compound	symmetry	method	formation energy [eV/atom]
dwornikite (NiSO₄·H₂O)	-	r²SCAN+rVV10	-1.37
A15 V₃Ir	-	r²SCAN+D3	-0.56
BaSn₅	P6/mmm, No. 191	r2SCAN	-0.27
potassium hexaboride (KB₆)	Pm3̄m, No. 221	LAK	-0.10